DFT results

According to r2SCAN+U, BaMgTiF₇ [P2₁/c] has an elastic tensor component C44 of 31.1 GPa, an elastic tensor component C55 of 27.8 GPa, an elastic tensor component C66 of 36.0 GPa, an elastic tensor component C15 of 5.0 GPa, an elastic tensor component C25 of -7.5 GPa and an elastic tensor component C35 of 3.8 GPa.
According to r2SCAN+rVV10, W₃MoTe₂Se₂S₄ [P3m1] has an elastic tensor component C11 of 203 GPa, an elastic tensor component C12 of 52.0 GPa, an elastic tensor component C13 of 11.2 GPa, an elastic tensor component C33 of 51.1 GPa, an elastic tensor component C44 of 16.5 GPa and an elastic tensor component C14 of -0.1 GPa.
At the r2SCAN level, LiAl(PO₄)(OH) [P-1] shows an elastic tensor component C24 of 8.9 GPa, an elastic tensor component C25 of 0.0 GPa, an elastic tensor component C26 of -4.0 GPa, an elastic tensor component C34 of 0.7 GPa, an elastic tensor component C35 of -2.6 GPa and an elastic tensor component C36 of 7.3 GPa.
At the r2SCAN level, Nb₄ZnGeC₂ [P-6m2] shows an elastic tensor component C11 of 292 GPa, an elastic tensor component C12 of 112 GPa, an elastic tensor component C13 of 142 GPa, an elastic tensor component C33 of 246 GPa and an elastic tensor component C44 of 125 GPa.
At the r2SCAN+rVV10 level, Cs₃Nb₂S₁₁ [P2₁/c] shows an elastic tensor component C46 of -1.6 GPa.
According to r2SCAN, LaIr2Al2 [I4/mmm] has an elastic tensor component C11 of 178 GPa, an elastic tensor component C12 of 92.3 GPa, an elastic tensor component C13 of 126 GPa, an elastic tensor component C33 of 195 GPa, an elastic tensor component C44 of 28.6 GPa and an elastic tensor component C66 of 14.1 GPa.
According to r2SCAN, CaTm₂S₄ [Pnma] has an elastic tensor component C11 of 116 GPa, an elastic tensor component C12 of 41.3 GPa, an elastic tensor component C13 of 52.5 GPa, an elastic tensor component C22 of 153 GPa, an elastic tensor component C23 of 34.4 GPa and an elastic tensor component C33 of 115 GPa.
According to r2SCAN, Hf₃RhO [Cmcm] has an elastic tensor component C44 of 68.7 GPa, an elastic tensor component C55 of 106 GPa and an elastic tensor component C66 of 108 GPa.
At the r2SCAN level, Y₂ZrP₃ [I4/mmm] shows an elastic tensor component C11 of 196 GPa, an elastic tensor component C12 of 85.6 GPa, an elastic tensor component C13 of 32.1 GPa, an elastic tensor component C33 of 255 GPa, an elastic tensor component C44 of 57.0 GPa and an elastic tensor component C66 of 106 GPa.
At the r2SCAN level, KTeOF₃ [P4₂/n] shows an elastic tensor component C11 of 47.7 GPa, an elastic tensor component C12 of 14.5 GPa, an elastic tensor component C13 of 12.9 GPa, an elastic tensor component C33 of 52.1 GPa, an elastic tensor component C44 of 9.3 GPa and an elastic tensor component C66 of 12.5 GPa.
According to r2SCAN, Rb₂Li₃AlO₄ [Ibam] has an elastic tensor component C11 of 145 GPa, an elastic tensor component C12 of 19.5 GPa, an elastic tensor component C13 of 19.2 GPa, an elastic tensor component C22 of 138 GPa, an elastic tensor component C23 of 21.1 GPa and an elastic tensor component C33 of 89.5 GPa.
At the r2SCAN+rVV10 level, In2(C2O4)(SeO3)2·4H2O [P-1] shows an elastic tensor component C44 of 16.6 GPa, an elastic tensor component C55 of 14.8 GPa, an elastic tensor component C66 of 10.1 GPa, an elastic tensor component C14 of -6.5 GPa, an elastic tensor component C15 of -1.2 GPa and an elastic tensor component C16 of 12.3 GPa.
According to r2SCAN, Mg₈IrGa₂ [C2/m] has an elastic tensor component C11 of 99.3 GPa, an elastic tensor component C12 of 16.5 GPa, an elastic tensor component C13 of 28.8 GPa, an elastic tensor component C22 of 118 GPa, an elastic tensor component C23 of 37.4 GPa and an elastic tensor component C33 of 102 GPa.
According to r2SCAN+U, SrNiP₂O₇ [P2₁/c] has an elastic tensor component C11 of 124 GPa, an elastic tensor component C12 of 50.8 GPa, an elastic tensor component C13 of 45.7 GPa, an elastic tensor component C22 of 159 GPa, an elastic tensor component C23 of 40.4 GPa and an elastic tensor component C33 of 110 GPa.
According to r2SCAN, Fe2Co2NiIrGa2 [P-4m2] has an elastic tensor component C11 of 350 GPa, an elastic tensor component C12 of 73.6 GPa, an elastic tensor component C13 of 166 GPa, an elastic tensor component C33 of 263 GPa, an elastic tensor component C44 of 138 GPa and an elastic tensor component C66 of 40.5 GPa.
At the r2SCAN level, CaIrGaSn [Amm2] shows an elastic tensor component C44 of 32.2 GPa, an elastic tensor component C55 of 40.2 GPa and an elastic tensor component C66 of 72.9 GPa.
According to r2SCAN, SrRhGa2 [Cmcm] has an elastic tensor component C11 of 132 GPa, an elastic tensor component C12 of 28.3 GPa, an elastic tensor component C13 of 76.1 GPa, an elastic tensor component C22 of 79.1 GPa, an elastic tensor component C23 of 33.0 GPa and an elastic tensor component C33 of 103 GPa.
According to r2SCAN, Ta₂NbP [Cmcm] has an elastic tensor component C11 of 324 GPa, an elastic tensor component C12 of 150 GPa, an elastic tensor component C13 of 167 GPa, an elastic tensor component C22 of 346 GPa, an elastic tensor component C23 of 176 GPa and an elastic tensor component C33 of 329 GPa.
At the r2SCAN level, Ta₂Rh₂In [I4/mmm] shows an elastic tensor component C11 of 233 GPa, an elastic tensor component C12 of 180 GPa, an elastic tensor component C13 of 164 GPa, an elastic tensor component C33 of 195 GPa, an elastic tensor component C44 of 66.1 GPa and an elastic tensor component C66 of 88.5 GPa.
According to r2SCAN+rVV10, C₅H₇CdCl₂N₃O₃ [P-1] has an elastic tensor component C45 of 3.0 GPa, an elastic tensor component C46 of 0.9 GPa and an elastic tensor component C56 of -0.5 GPa.
At the r2SCAN+U level, HfV₃O₉ [Cc] shows an elastic tensor component C11 of 58.0 GPa, an elastic tensor component C12 of 22.3 GPa, an elastic tensor component C13 of 10.7 GPa, an elastic tensor component C22 of 82.0 GPa, an elastic tensor component C23 of 35.0 GPa and an elastic tensor component C33 of 68.8 GPa.
According to r2SCAN, Tutton salt Tl₂Zn(SeO₄)₂·6H₂O has an elastic tensor component C46 of 0.7 GPa.
According to r2SCAN, Ti4C2AsS [P-6m2] has an elastic tensor component C11 of 316 GPa, an elastic tensor component C12 of 109 GPa, an elastic tensor component C13 of 118 GPa, an elastic tensor component C33 of 347 GPa and an elastic tensor component C44 of 163 GPa.
According to r2SCAN+rVV10, Na2CeBr6 [R-3] has an elastic tensor component C11 of 27.2 GPa, an elastic tensor component C12 of 9.2 GPa, an elastic tensor component C13 of 7.1 GPa, an elastic tensor component C33 of 19.2 GPa, an elastic tensor component C44 of 5.4 GPa and an elastic tensor component C14 of 0.0 GPa.
At the r2SCAN level, ZrIr₃B₄ [P6₃/m] shows an elastic tensor component C11 of 427 GPa, an elastic tensor component C12 of 146 GPa, an elastic tensor component C13 of 233 GPa, an elastic tensor component C33 of 419 GPa and an elastic tensor component C44 of 112 GPa.
According to r2SCAN, ScZr₂Fe [Immm] has an elastic tensor component C11 of 173 GPa, an elastic tensor component C12 of 47.4 GPa, an elastic tensor component C13 of 60.7 GPa, an elastic tensor component C22 of 162 GPa, an elastic tensor component C23 of 50.8 GPa and an elastic tensor component C33 of 156 GPa.
At the r2SCAN level, In4Ge [C2/m] shows an elastic tensor component C46 of -0.2 GPa.
At the r2SCAN level, SrScCu10 [Pmmm] shows an elastic tensor component C44 of 35.3 GPa, an elastic tensor component C55 of 40.4 GPa and an elastic tensor component C66 of 47.5 GPa.
According to r2SCAN+rVV10, Mg₃BiSb [P2₁/m] has an elastic tensor component C44 of 17.6 GPa, an elastic tensor component C55 of 22.4 GPa, an elastic tensor component C66 of 16.4 GPa, an elastic tensor component C15 of -6.2 GPa, an elastic tensor component C25 of -4.9 GPa and an elastic tensor component C35 of -11.5 GPa.
According to r2SCAN, ScTiRh [P4/nmm] has an elastic tensor component C11 of 221 GPa, an elastic tensor component C12 of 84.4 GPa, an elastic tensor component C13 of 85.2 GPa, an elastic tensor component C33 of 165 GPa, an elastic tensor component C44 of 65.2 GPa and an elastic tensor component C66 of 57.7 GPa.
At the r2SCAN level, LaPd₄In₂Al [R-3m] shows an elastic tensor component C11 of 164 GPa, an elastic tensor component C12 of 101 GPa, an elastic tensor component C13 of 74.9 GPa, an elastic tensor component C33 of 118 GPa, an elastic tensor component C44 of 28.1 GPa and an elastic tensor component C14 of 0.0 GPa.
According to r2SCAN, La₅Co₂Al₂ [Pbam] has an elastic tensor component C11 of 60.7 GPa, an elastic tensor component C12 of 33.1 GPa, an elastic tensor component C13 of 36.2 GPa, an elastic tensor component C22 of 74.6 GPa, an elastic tensor component C23 of 37.3 GPa and an elastic tensor component C33 of 102 GPa.